Q: What does PET-OMAD-S (machine-learned potential) give for K3NaAu2As2 (space group Pm) (at 4 GPa)?
A: The volume is 23.9 Å³/atom.

Q: What does MACE-MPA-0 (machine-learned potential) give for tetragonal Hf2MoCd (space group P4/mmm)?
A: The volume is 20.0 Å³/atom.

Q: What does r²SCAN give for orthorhombic ordered AgTe0.5S0.5 (space group Cmc21)?
A: The volume is 24.9 Å³/atom.

Q: What does HSE06 give for orthorhombic Ti2Co2Al (space group Immm)?
A: The volume is 13.4 Å³/atom.